Calculated properties

NbPd2 (Immm), r2SCAN structure, axes a < b < c
functional: PBEsol + Boltzmann transport with a constant mean free path
remark: the same calculation in r2SCAN missed its lab check; the mean Hall coefficient's sign depends on the scattering that is assumed; so anisotropic that a polycrystal's value can lie far from the mean
low-field Hall coefficient R_0 for H ∥ a at T = 295 K: 0.007 ×10⁻¹⁰ m³/C
weak-field ordinary Hall coefficient at 295 K with the magnetic field along the b axis: -0.994 ×10⁻¹⁰ m³/C
low-field ordinary R_H (295 K, H ∥ c): 0.787 ×10⁻¹⁰ m³/C
direction-averaged ordinary low-field Hall coefficient R_H at 295 K (negative for electrons): -0.067 ×10⁻¹⁰ m³/C

dissociation of adsorbed CH3NHC into adsorbed CH3NC and H on W(110)
functional: harmonic transition-state theory on rev-vdW-DF2
remark: this method missed its lab check on barriers
log10 k_f(200 °C) in s⁻¹: 3.9
log10 k_f(300 °C) in s⁻¹: 5.7
log10 k_f(400 °C) in s⁻¹: 6.9
common logarithm of the rate constant of the back reaction in s⁻¹ per site, at 300 °C and unit coverages: -1.4

YTe3 (Cmcm), r2SCAN-optimized geometry with lattice parameters a < c < b
functional: r²SCAN + Boltzmann transport with a constant mean free path
remark: this method missed its lab check; without dispersion, so weakly bound layers or chains may lie too far apart; so anisotropic that a polycrystal's value can lie far from the mean; numerically unsure, as it hardly conducts in one direction
n_H(295 K) from the magnitude of the mean Hall coefficient: 1.92 ×10²² cm⁻³

gas-phase reaction HfI4 + Si(NH2)4 → Hf(NHSi(NH2)3)I3 + HI, second reactant: a molecular model of an amino group; surface modeled: silicon nitride
functional: ωB97X-D3(BJ)
remark: the new group bends back onto the metal, which a surface may not allow
length of the new hafnium–nitrogen bond in the first reaction product: 2.03 Å
first-product Mayer bond order for the newly created Hf–N bond: 1.12
Hirshfeld stockholder charge on the first product's hafnium atom: 0.49 e

bare Cu(111), reaction Et2S2 → C2H5S* + C2H5S* (Et2S2 = diethyl disulfide), 0.88 nm² cell
functional: RPBE//r²SCAN+rVV10
remark: not checked against measurements
ΔE, separated reactants → adsorbed products: -0.74 eV

ferroelectric orthorhombic ZrO2, Sr_Zr center
functional: r²SCAN with HSE06 band edges + a polaron self-interaction correction
remark: a charge may not be stable; such peaks were too low in GaN
peak photon energy emitted if electron capture by the -1 charge state is radiative: 2.99 eV

non-crystalline InGaZnO4, O atom (bonded to 1 In and 2 Ga; 1.96 Å from the defect) at an O vacancy holding two H (charge +2; as one H on metal and a hydroxyl; the missing O was bonded to 1 In and 2 Ga; nearest metals Ga at 1.9 Å, Ga at 2.1 Å, In at 2.3 Å, Zn at 2.9 Å and Zn at 3.1 Å)
functional: r2SCAN
remark: such values missed their lab check; a learned potential made the glass; includes a lasting rearrangement of the glass
¹⁷O QCC (C_Q): 5.13 MHz
asymmetry parameter η of the electric field gradient tensor: 0.28

amorphous oxide of Ga and Zn in the atomic ratio 1:1, Zn atom (neighbours O at 1.99, 2.05, 2.06 and 2.21 Å; H at 1.72 Å; nearest metal Zn at 2.91 Å; 1.72 Å from the defect) at interstitial H (charge -1; as H on metal; nearest metals Zn at 1.7 Å, Zn at 1.8 Å, Ga at 2.5 Å, Zn at 3.1 Å and Ga at 3.3 Å)
functional: r2SCAN
remark: not checked against measurements; a learned potential made the glass; usually not the lowest form at this charge; without the cell's charged background, about 0.2 eV higher per unit of positive charge; with the core hole its sign may differ
initial-state chemical shift of the Zn 1s binding energy from its mean in the defect-free film: -0.27 eV
ΔE_B(Zn 1s, initial state) with respect to the same site in the defect-free cell: -0.08 eV

polar orthorhombic (Pca21) ZrO2 with Mg on 3.12% of the cation sites and compensating vacancies on 1.56% of the O sites, Zr31MgO63 SQS (one configuration), (111) film strained biaxially by 0%, collective polarization reversal with role reversal of polar and spacer layers
functional: r²SCAN+rVV10
remark: not checked against measurements
energy barrier for polarization reversal: 42.7 meV per formula unit
energy of the switched state relative to the initial state, with the dopant sites unchanged: 19.3 meV per formula unit
c-axis spontaneous polarization, half the polarization change on switching: 50.0 μC/cm²
out-of-plane P_s: 29.2 μC/cm²

LiTaO3 (R3c), LiNbO3 prototype, [2-1-10] tensile loading, all other stresses zero
functional: r2SCAN
true tensile stress σ at ε = 1%: 2.11 GPa
true tensile stress σ at ε = 2.5%: 5.16 GPa
true tensile stress σ at ε = 5%: 9.77 GPa
true tensile stress σ at ε = 7.5%: 13.0 GPa
true tensile stress σ at ε = 8.1%: 13.1 GPa
true tensile stress σ at ε = 8.8%: 13.0 GPa

amorphous In-Ga-Zn oxide (In:Ga:Zn = 3:1:2), In atom (bonded to 5 O at 2.08 to 2.25 Å), defect-free, quenched sample 1
functional: r²SCAN with semicore states
remark: such values missed their lab check, which had only other elements; a learned potential made the glass
¹¹⁵In NMR quadrupolar coupling parameter C_Q: -146 MHz

gas-phase reaction AlMe2(O2CH) → AlHMe2 + CO2
functional: ωB97M-V//PBE0-D3(BJ)
remark: not checked against measurements; the saddle lies below the separated products
single-step enthalpy barrier at 298 K: 186.5 kJ/mol
single-step Gibbs free energy barrier at 298 K and 1 bar: 183 kJ/mol
single-step Gibbs free energy barrier at 500 K and 1 bar: 181 kJ/mol
single-step Gibbs free energy barrier at 700 K and 1 bar: 180 kJ/mol